DFT results

- C (Fd-3m, #227), C primary knock-on atom (PKA), bonded to 4 C, 184-atom cell at 0 K, kicked along [0.69 1 -0.38], 54° from pointing at a bonded neighbour, on a line that passes 0.8 Å from the C atom 4.3 Å ahead: r2SCAN molecular dynamics (remark: not checked against measurements; from the kinematics of one head-on collision with a free atom) minimum H ion energy to give the threshold recoil (for any lasting damage) 157 eV, minimum He ion energy to give the threshold recoil (for any lasting damage) 59.7 eV, minimum B ion energy to give the threshold recoil (for any lasting damage) 44.9 eV, minimum F ion energy to give the threshold recoil (for any lasting damage) 47.2 eV, minimum Ar ion energy to give the threshold recoil (for any lasting damage) 63.0 eV, minimum As ion energy to give the threshold recoil (for any lasting damage) 94.1 eV
- amorphous SiO2 with 4.1 OH per nm², C atom (in a molecule with no bond to the surface; bonded to 3 H and C; one of 2 alike) of intact adsorbed 3-hexyne, coverage 0.69 per nm²: PBEsol ΔSCF on r2SCAN+rVV10 geometries (remark: its lab check passed, but had no case like this; one small patch, and a learned potential made the glass; the surface is metastable, as it has a lower form) core-level C 1s binding energy (from the vacuum level of the adsorbate-free surface, calibrated to one measured line) 290.23 eV
- Mg-Si co-doped wurtzite GaN with 4.17% Mg and 4.17% Si on the cation sites, stress-free, one quasi-random Ga44Mg2Si2N48 cell: PBEsol (remark: the same calculation in r2SCAN+rVV10 missed its lab check) optical permittivity perpendicular to c 5.73, optical permittivity along c 5.92
- 4H-SiC (P6$_3$mc, #186), substitutional Sr impurity at the Si site (SrSi), on the 2a site with 4 C neighbours at a mean 1.88 Å: r2SCAN with HSE06 band edges (remark: the host's gap may be too narrow) transition level above valence band (-1/-2) 1.95 eV, transition level below conduction band (-1/-2) 1.19 eV
- reaction TaCl5(g) + 9/2 SiH3N(CH3)2(g) → TaSi2(s) + 9/2 CH3NCH2(g) + 5/2 SiCl2(g) + 9 H2(g): ωB97M-V with measured sublimation enthalpies and rev-vdW-DF2's formation energy of the solid (remark: this method missed its lab check) reaction enthalpy at 298 K 7.55 eV
- elementary step Si$_2$H$_6$* → 2SiH$_3$* on silicon-terminated IrSi(011) (indexed with b < a < c): harmonic transition-state theory on rev-vdW-DF2 (remark: this method missed its lab check on barriers; it probably has a faster way to split; only an estimate, as no saddle converged; further bonds break past the saddle) log10 of the forward rate constant in s⁻¹ (200 °C) 6.0, log10 of the forward rate constant in s⁻¹ (300 °C) 7.0, log10 of the forward rate constant in s⁻¹ (400 °C) 7.6, log10 of the backward rate constant in s⁻¹ (300 °C, per site at unit coverages) -13.0, log10 of the reaction probability per collision from the gas (300 °C) -4.8
- baddeleyite-type HfO$_2$, Ta at an interstitial site (Ta$_\text{i}$), charge 0, spin 1/2, about C1 symmetry, nucleus: Hf with 7 O at 2.02 to 2.23 Å, 3.35 Å from the atom with the most spin: r2SCAN on HSE06 geometries (remark: hardly checked against measurements for such a metal; the orbital term is left out, and may be large; the isotropic part lacks core polarization) isotropic ¹⁷⁷Hf hyperfine coupling a 7.76 MHz, axial ¹⁷⁷Hf hyperfine coupling b (A∥ = a + 2b) 0.20 MHz
- clean Si(001)-2×1, with its top layer of Ge, reaction Ga (adatom) + Ge (top layer) → Ga (top layer) + Ge (adatom) (an adatom's exchange into the top layer), 2.36 nm² cell: transition-state theory on rev-vdW-DF2//r2SCAN+rVV10 (remark: not checked against measurements) log10 of the rate constant of crossing the barrier in s⁻¹ (400 °C) 6.8, log10 of the rate constant of crossing the barrier in s⁻¹ (600 °C) 8.1, log10 of the rate constant of crossing the barrier in s⁻¹ (800 °C) 9.0, log10 of the rate constant of crossing the barrier in s⁻¹ (1000 °C) 9.5
- the gas-phase reaction Zr(N(CH3)2)4 + Si(OH)(NH2)3 → Zr(OSi(NH2)3)(N(CH3)2)3 + HN(CH3)2, second reactant: a molecular model of a silanol on nitride; surface modeled: silicon nitride: ωB97X-D3(BJ) Zr-N distance (reacting bond in the first reactant) 2.05 Å, Zr-N Mayer bond order (reacting bond in the first reactant) 0.90, Hirshfeld charge on the Zr in the first reactant 0.67 e, H-O distance (reacting bond in the second reactant) 0.96 Å, H-O Mayer bond order (reacting bond in the second reactant) 0.94
- substitutional Ru on Si sites at the (131) twin boundary of C54-TiSi$_2$, one solute atom per 0.73 nm², with a the shortest axis and c the longest: RPBE (remark: not checked against measurements) Rice-Wang change in the work of separation per solute atom (negative if embrittling) (solute left where the cleavage finds it) 0.53 eV
- boron-doped ZrO$_2$, antipolar orthorhombic phase (Pbca), 12.5% of cation sites doped, 3.12% of oxygen sites vacant as compensation, stress-free, one quasi-random Zr28B4O62 cell: PBEsol (remark: not checked against measurements) shortest edge of the pseudocubic cell 5.030 Å, middle edge of the pseudocubic cell 5.103 Å, longest edge of the pseudocubic cell 5.213 Å
- zinc blende Ge$_{0.5}$Si$_{0.5}$, substitutional In impurity at the Ge site (InGe), ordered model, charge -1, no free-carrier scattering: HSE06 (partly with r2SCAN force constants) + T-matrix and Boltzmann transport (remark: the same calculation in r2SCAN missed its lab check on dopants that give free carriers; the real, disordered material conducts heat much less well) lattice thermal conductivity at 300 K (1e17 defects/cm³) 132 W/(m K), lattice thermal conductivity at 300 K (1e18 defects/cm³) 129 W/(m K), lattice thermal conductivity at 300 K (1e19 defects/cm³) 109 W/(m K), lattice thermal conductivity at 300 K (1e20 defects/cm³) 63.6 W/(m K), lattice thermal conductivity at 300 K (1e21 defects/cm³) 27.0 W/(m K)
- the gas-phase dissociation MoCpCl(CO)2 → MoCpCl(CO) + CO: ωB97M-V//ωB97X-D3(BJ) (remark: not checked against measurements; a ground state's spin is unsure) bond dissociation energy at 0 K 1.37 eV
- amorphous gallium zinc oxide with an atomic Ga:Zn ratio of 1:1, O atom (of a hydroxyl; neighbours Ga at 1.83 Å (which has 4 O), Zn at 2.03 Å (4 O); H at 0.997 Å; 1.0 Å from the defect) at interstitial H (charge -1; as a hydroxyl; nearest metals Zn at 2.3 Å, Ga at 2.3 Å, Ga at 2.5 Å, Ga at 3.2 Å and Zn at 3.3 Å): HSE06 ΔSCF on r2SCAN geometries (remark: a learned potential made the glass; it may ionize in a larger cell; metals trap two of the electrons, and in HSE06 such forms are almost never as stable as charge +1; includes a lasting rearrangement of the glass; without the cell's charged background, about 0.2 eV higher per unit of positive charge) core-level O 1s binding-energy shift (relative to its element's mean in the defect-free film) 0.62 eV
- gas-phase dissociation HfH(vinyl)3⁺ (rearranged) → Hf(vinyl)3 + H⁺: ωB97M-V//ωB97X-D3(BJ) (remark: not checked against measurements) dissociation energy at 0 K 10.28 eV
- wurtzite AlN with Zn on 12.5% of the cation sites and Ge on 12.5% of the cation sites, stress-free, one quasi-random Al36Zn6Ge6N48 cell: r2SCAN+rVV10 static permittivity perpendicular to c (at fixed strain) 8.50, static permittivity along c (at fixed strain) 9.76
- Ag (Fm-3m), free-standing 1.85 nm thick (100) film, 9 atomic layers, 300 K, current along [001]: PBEsol on rescaled r2SCAN geometries (remark: not checked against measurements) ballistic conductance per width (Fermi level shifted by -0.2 eV) 19.1 G₀/nm, ballistic conductance per width (Fermi level shifted by -0.1 eV) 18.9 G₀/nm, ballistic conductance per width (Fermi level shifted by +0.1 eV) 19.9 G₀/nm, ballistic conductance per width (Fermi level shifted by +0.2 eV) 20.5 G₀/nm
- SnO2 (P42/mnm) with Ta on 2.08% of the Sn sites (5.7×10²⁰ cm⁻³), periodic array of neutral dopants, at the undoped r2SCAN lattice, no spin-orbit coupling: r2SCAN (remark: the same calculation in HSE06 missed its lab check) calculated change in the band gap on doping (between the host-like band edges) 0.053 eV
- antiparallel 2L SnS$_2$ at the AbC AcB → AbC BaC sliding midpoint, at +4% biaxial strain, sites lettered from the bottom, anions in capitals: LDA (remark: not checked against measurements) energy relative to AbC AcB stacking 31.50 meV per unit cell, interlayer spacing between the facing atomic planes 2.831 Å
- the gas-phase ligand exchange SiF4 + SiH3N(CH3)2 → SiF3N(CH3)2 + SiH3F: transition-state theory with Eckart tunneling on PW6B95-D3(BJ)//ωB97X-D3(BJ) (remark: not checked against measurements) log10 of the rate constant in cm³ molecule⁻¹ s⁻¹ (100 °C, high-pressure limit) -20.8, log10 of the rate constant in cm³ molecule⁻¹ s⁻¹ (200 °C, high-pressure limit) -19.6, log10 of the rate constant in cm³ molecule⁻¹ s⁻¹ (300 °C, high-pressure limit) -18.8, log10 of the rate constant in cm³ molecule⁻¹ s⁻¹ (400 °C, high-pressure limit) -18.2
- Al self-diffusion along the Σ7 (321)[-111] symmetric tilt grain boundary in fcc Al: RPBE (remark: the same calculation in r2SCAN missed its lab check) formation energy of the Al vacancy 0.33 eV, formation energy of the Al self-interstitial 0.33 eV
- uncovered (0001) face of cobalt, surface Co atom (bonded to H and 9 Co, and to Ge of the adsorbate; 0.1 Å above the adsorbate-free surface's top heavy atom; one of 3 alike) beside reacted GeH4 (split into GeH (on Co) and 3 × H (on Co)), coverage 1.19 per nm²: r2SCAN+rVV10 (remark: other products may be lower) bond length Co-H 1.69 Å, shortest bond length Co-Co 2.45 Å, longest bond length Co-Co 2.53 Å, bond length Co-Ge (to the adsorbate) 2.30 Å
- melt-quenched amorphous InGaZnO$_4$ (quench rate 3 K/ps), O atom (bonded to 2 In and 1 Ga at 1.81 to 2.13 Å), defect-free, quenched sample 7: LAK on r2SCAN geometries (remark: such values missed their lab check; a learned potential made the glass) quadrupole coupling C_Q of ¹⁷O 4.27 MHz
- CH$_2$-bridged OSG (SiCOH) with CH$_2$ at 25% of the bridging sites (modeled as Si$_{32}$C$_{16}$O$_{48}$H$_{32}$), reaction Si-O + HF → Si-F + H-O of one molecule with one Si-O bond, at one 1.62 Å bond picked for a low transition state, with the attacked Si bonded to 3 O and 1 C, and the leaving O to 2 Si at an angle of 127° to the bond, with the molecule beside it, before it reacts: r2SCAN+rVV10 (remark: the glass is a bond-switching model) distance from the attacked Si to the leaving O 1.62 Å, distance from the attacked Si to the molecule's F 3.30 Å, distance from the molecule's F to the transferred H 0.95 Å, distance from the leaving O to the transferred H 2.45 Å